RPBE on r²SCAN+rVV10 geometries run on a shorted capacitor of polar (Pca21) Hf0.5Zr0.5O2 (111) between Ru(0001) electrodes, 6 cation planes thick, ordered alloy, hcp Ru strained to fit the film, abrupt single-domain model, polarization counted from cubic fluorite, with Zr in place of all the outermost cations at its top interface, at the top electrode (remark: the same calculation in r2SCAN+rVV10 missed its lab check; includes any change in the interface's bonding) finished: n-type SBH difference between polarization states (away from minus toward the electrode) = -0.25 eV
TASK on r²SCAN+rVV10 geometries run on shorted metal-ferroelectric-metal structure of Pca2_1 HfO2(001) with Mo(110) as top and bottom electrodes, 8 cation planes thick, bcc Mo strained to fit the film, abrupt single-domain model, polarization counted from cubic fluorite, with 1/2 O added for each outermost cation at its top interface, at the bottom electrode (remark: the same calculation in r2SCAN+rVV10 missed its lab check; includes any change in the interface's bonding) finished: n-type SBH difference between polarization states (away from minus toward the electrode) = -0.59 eV
PBEsol with a finer k-mesh on r²SCAN+rVV10 geometries run on a shorted capacitor of polar (Pca21) Hf0.5Zr0.5O2 (001) between N-ended TiN(111) electrodes, 8 cation planes thick, ordered alloy, rock-salt TiN strained to fit the film, abrupt single-domain model, polarization counted from cubic fluorite, with 1 O added for each outermost cation at its top interface, at the bottom electrode (remark: the same calculation in r2SCAN+rVV10 missed its lab check; an electrode reconstructed; sensitive to spin; includes any change in the interface's bonding) finished: n-type SBH difference between polarization states (away from minus toward the electrode) = -2.08 eV
PBEsol on r²SCAN+rVV10 geometries run on short-circuited TiN(111)/Al0.67Sc0.33N(0001)/TiN(111) capacitor with a wurtzite film and Ti-terminated electrodes, 8 cation planes thick, ordered alloy with zigzag chains of the rarer cation, rock-salt TiN strained to fit the film, abrupt single-domain model, with Nb in place of the metal of the electrode's first plane at its top interface, at the top electrode (remark: the same calculation in r2SCAN+rVV10 missed its lab check; the electrode is strained by up to 5.6%; includes any change in the interface's bonding) finished: n-type SBH difference between polarization states (away from minus toward the electrode) = -0.85 eV
PBEsol on r²SCAN+rVV10 geometries run on shorted metal-ferroelectric-metal structure of Pca2_1 HfO2(001) with W(110) as top and bottom electrodes, 8 cation planes thick, bcc W strained to fit the film, abrupt single-domain model, polarization counted from cubic fluorite, with 1 O added for each outermost cation at its top interface, at the top electrode (remark: the same calculation in r2SCAN+rVV10 missed its lab check; includes any change in the interface's bonding) finished: n-type SBH difference between polarization states (away from minus toward the electrode) = 0.27 eV
RPBE on r²SCAN+rVV10 geometries run on shorted metal-ferroelectric-metal structure of Pca2_1 Hf0.5Zr0.5O2(001) with Re(0001) as top and bottom electrodes, 8 cation planes thick, ordered alloy, hcp Re strained to fit the film, abrupt single-domain model, polarization counted from cubic fluorite (remark: the same calculation in r2SCAN+rVV10 missed its lab check; the electrode is strained by up to 5.5%; includes any change in the interface's bonding) finished: n-type SBH difference between polarization states (away from minus toward the electrode) = -0.88 eV
LDA on r²SCAN+rVV10 geometries run on shorted metal-ferroelectric-metal structure of Pca2_1 Hf0.5Zr0.5O2(001) with Mo(110) as top and bottom electrodes, 8 cation planes thick, ordered alloy, bcc Mo strained to fit the film, abrupt single-domain model, polarization counted from cubic fluorite, with Ti in place of the metal of the electrode's first plane at its top interface, at the top electrode (remark: the same calculation in r2SCAN+rVV10 missed its lab check; a band edge is near the Fermi level in r2SCAN+rVV10, so carriers may spill into the film; electrons in the film probably pin an interface's barrier; includes any change in the interface's bonding) finished: n-type SBH difference between polarization states (away from minus toward the electrode) = 0.61 eV
LDA on r²SCAN+rVV10 geometries run on shorted metal-ferroelectric-metal structure of Pca2_1 Hf0.5Zr0.5O2(001) with W(110) as top and bottom electrodes, 8 cation planes thick, ordered alloy, bcc W strained to fit the film, abrupt single-domain model, polarization counted from cubic fluorite, with Ta in place of the metal of the electrode's first plane at its top interface, at the bottom electrode (remark: the same calculation in r2SCAN+rVV10 missed its lab check; includes any change in the interface's bonding) finished: n-type SBH difference between polarization states (away from minus toward the electrode) = -0.48 eV